Computed values

r²SCAN+rVV10 run on W0.75Mo0.25Se2/SnSe2 van der Waals heterostructure finished: binding energy = 15.11 meV/Å², spacing = 3.512 Å, interface dipole = -0.021 eV
r²SCAN+rVV10 run on ZrSe3/In2Se3-tet van der Waals heterostructure finished: binding energy = 13.99 meV/Å², spacing = 3.518 Å, interface dipole = -0.004 eV
r²SCAN+rVV10 run on ZrS3/InSe van der Waals heterostructure finished: binding energy = 13.87 meV/Å², spacing = 3.429 Å, interface dipole = -0.001 eV
r²SCAN+rVV10 run on WSi2N4/Sb2Te2Se van der Waals heterostructure finished: binding energy = 16.31 meV/Å², spacing = 3.517 Å, interface dipole = -0.151 eV